Simulation summary

Q: What does GGA-PBEsol give for substitutional Mn on the Al site of the Σ9(221)[1-10] symmetric tilt grain boundary in CsCl-type NiAl (solute coverage of 1.35 nm⁻²) (remark: not checked against measurements; a lower structure may exist)?
A: The segregation energy from the same sort of site in bulk NiAl (negative if bound) (most stable site) is -0.12 eV.